{"compound": "gaseous PhCOOH", "system": "name: benzoic acid", "method": "PBE0-D3(BJ)//ωB97X-D3(BJ)", "vertical ionization energy [eV]": 9.49, "adiabatic ionization energy [eV]": 9.26}
{"compound": "gaseous ZrCl2Br2", "system": "name: dibromodichlorozirconium", "method": "B2GP-PLYP-D3(BJ)//ωB97X-D3(BJ)", "vertical ionization energy [eV]": 10.91}
{"compound": "gaseous SiMeEt", "system": "name: ethyl(methyl)silicon", "method": "PBE0-D3(BJ)//ωB97X-D3(BJ)", "remark": "not checked against measurements", "vertical ionization energy [eV]": 7.91, "adiabatic ionization energy [eV]": 7.45, "vertical electron affinity [eV]": 0.47, "anion vertical detachment energy [eV]": 0.66}
{"compound": "gaseous BN", "system": "name: boron mononitride", "method": "r2SCAN-D4//ωB97X-D3(BJ)", "remark": "not checked against measurements", "vertical ionization energy [eV]": 11.61, "vertical electron affinity [eV]": 2.91, "anion vertical detachment energy [eV]": 3.03}
{"compound": "gaseous Mo(NtBu)2(NMe2)", "system": "name: bis(tert-butylimido)(dimethylamido)molybdenum", "method": "ωB97M-V//ωB97X-D3(BJ)", "remark": "not checked against measurements", "vertical ionization energy [eV]": 6.90, "adiabatic ionization energy [eV]": 6.47, "vertical electron affinity [eV]": 0.99, "adiabatic electron affinity [eV]": 1.23, "anion vertical detachment energy [eV]": 1.23}
{"compound": "gaseous CuCl(thf)", "system": "name: chloro(tetrahydrofuran)copper", "method": "r2SCAN-D4//ωB97X-D3(BJ)", "remark": "not checked against measurements; the double hybrid and the other functionals disagree", "vertical ionization energy [eV]": 8.31, "adiabatic ionization energy [eV]": 8.03}
{"compound": "gaseous Te(NCO)2", "system": "name: bis(isocyanato)tellurium", "method": "PBE0-D3(BJ)//ωB97X-D3(BJ)", "remark": "not checked against measurements", "vertical ionization energy [eV]": 8.73, "adiabatic ionization energy [eV]": 8.44, "vertical electron affinity [eV]": 0.80, "adiabatic electron affinity [eV]": 2.64, "anion vertical detachment energy [eV]": 3.88}
{"compound": "gaseous RuCpMe(CO)", "system": "name: carbonyl(cyclopentadienyl)(methyl)ruthenium", "method": "PBE0-D3(BJ)//ωB97X-D3(BJ)", "remark": "not checked against measurements", "vertical ionization energy [eV]": 7.56, "adiabatic ionization energy [eV]": 7.17, "vertical electron affinity [eV]": 0.86, "adiabatic electron affinity [eV]": 1.33, "anion vertical detachment energy [eV]": 1.71}
{"compound": "gaseous Si5H12", "system": "name: neopentasilane", "method": "PBE0-D3(BJ)//ωB97X-D3(BJ)", "vertical ionization energy [eV]": 9.53, "adiabatic ionization energy [eV]": 8.69}
{"compound": "gaseous CoH(CO)4", "system": "name: tetracarbonylhydridocobalt", "method": "r2SCAN-D4//ωB97X-D3(BJ)", "remark": "not checked against measurements; the double hybrid and the other functionals disagree", "vertical ionization energy [eV]": 9.06, "adiabatic ionization energy [eV]": 8.55, "adiabatic electron affinity (the anion is rearranged) [eV]": 0.91}
{"compound": "gaseous MoCpF2", "system": "name: (cyclopentadienyl)difluoromolybdenum", "method": "ωB97M-V//ωB97X-D3(BJ)", "remark": "not checked against measurements; a ground state's spin is unsure", "vertical ionization energy [eV]": 7.75, "adiabatic ionization energy [eV]": 7.09, "vertical electron affinity [eV]": 1.09, "adiabatic electron affinity [eV]": 1.33}
{"compound": "gaseous RuBr(CO)3", "system": "name: bromotricarbonylruthenium", "method": "r2SCAN-D4//ωB97X-D3(BJ)", "remark": "not checked against measurements", "vertical ionization energy [eV]": 8.92, "adiabatic ionization energy [eV]": 7.88, "vertical electron affinity [eV]": 2.58, "adiabatic electron affinity [eV]": 3.00, "anion vertical detachment energy [eV]": 3.65}
{"compound": "gaseous RuEt", "system": "name: ethylruthenium", "method": "CCSD(T)//ωB97X-D3(BJ)", "remark": "not checked against measurements; a species has a lower, rearranged form", "vertical ionization energy [eV]": 7.27, "adiabatic ionization energy (the cation is rearranged) [eV]": 6.70, "vertical electron affinity [eV]": 0.80, "adiabatic electron affinity [eV]": 0.83}
{"compound": "gaseous ScHEt2", "system": "name: diethylhydridoscandium", "method": "CCSD(T)//ωB97X-D3(BJ)", "remark": "not checked against measurements", "vertical ionization energy [eV]": 8.44, "adiabatic ionization energy [eV]": 7.64, "adiabatic electron affinity (the anion is rearranged) [eV]": 0.48, "anion vertical detachment energy (the anion is rearranged) [eV]": 0.86}
{"compound": "gaseous SiF3(NH3)", "system": "name: amminetrifluorosilicon", "method": "ωB97M-V//ωB97X-D3(BJ)", "remark": "not checked against measurements", "vertical ionization energy [eV]": 8.09, "adiabatic ionization energy [eV]": 5.42, "vertical electron affinity [eV]": 0.70, "adiabatic electron affinity (the anion is in loosely held pieces) [eV]": 2.37, "anion vertical detachment energy (the anion is in loosely held pieces) [eV]": 3.59}
{"compound": "gaseous TaF5(C2H4)", "system": "name: (ethylene)pentafluorotantalum", "method": "r2SCAN-D4//ωB97X-D3(BJ)", "remark": "not checked against measurements", "vertical ionization energy [eV]": 11.57, "vertical electron affinity [eV]": 0.62, "adiabatic electron affinity [eV]": 1.78, "anion vertical detachment energy [eV]": 2.93}
{"compound": "gaseous ZrS", "system": "name: zirconium monosulfide", "method": "ωB97M-V//ωB97X-D3(BJ)", "remark": "not checked against measurements; a ground state's spin is unsure; spin-contaminated; not a one-electron transition, so may not be a spectrum's first strong band", "vertical ionization energy [eV]": 6.82}
{"compound": "gaseous RhOF", "system": "name: fluorooxorhodium", "method": "CCSD(T)//ωB97X-D3(BJ)", "remark": "not checked against measurements; spin-contaminated", "vertical ionization energy [eV]": 10.43}
{"compound": "gaseous TaHF", "system": "name: fluorohydridotantalum", "method": "ωB97M-V//ωB97X-D3(BJ)", "remark": "not checked against measurements; a ground state's spin is unsure", "vertical ionization energy [eV]": 7.84, "adiabatic ionization energy [eV]": 7.51, "vertical electron affinity [eV]": 1.09, "adiabatic electron affinity [eV]": 1.17}
{"compound": "gaseous MoMeCl4", "system": "name: tetrachloro(methyl)molybdenum", "method": "r2SCAN-D4//ωB97X-D3(BJ)", "remark": "not checked against measurements", "vertical ionization energy [eV]": 8.52, "adiabatic ionization energy (the cation is rearranged) [eV]": 8.22, "vertical electron affinity [eV]": 2.96, "adiabatic electron affinity [eV]": 3.46, "anion vertical detachment energy [eV]": 3.53}
{"compound": "gaseous ScCl2(SH)", "system": "name: dichloro(sulfanyl)scandium", "method": "B2GP-PLYP-D3(BJ)//ωB97X-D3(BJ)", "remark": "not checked against measurements", "vertical ionization energy [eV]": 10.21, "adiabatic ionization energy [eV]": 9.59, "vertical electron affinity [eV]": 1.38, "adiabatic electron affinity [eV]": 1.63, "anion vertical detachment energy [eV]": 1.86}
{"compound": "gaseous SiH3(SiMe3)", "system": "name: (trimethylsilyl)silane", "method": "ωB97M-V//ωB97X-D3(BJ)", "vertical ionization energy [eV]": 9.53, "adiabatic ionization energy [eV]": 8.58}
{"compound": "gaseous BHEt", "system": "name: ethylhydridoboron", "method": "ωB97M-V//ωB97X-D3(BJ)", "remark": "not checked against measurements", "vertical ionization energy [eV]": 7.74}
{"compound": "gaseous WCl5(C2H4)", "system": "name: pentachloro(ethylene)tungsten", "method": "r2SCAN-D4//ωB97X-D3(BJ)", "remark": "not checked against measurements", "vertical ionization energy [eV]": 8.20, "adiabatic ionization energy [eV]": 8.09, "vertical electron affinity [eV]": 2.88, "adiabatic electron affinity [eV]": 3.23, "anion vertical detachment energy [eV]": 3.41}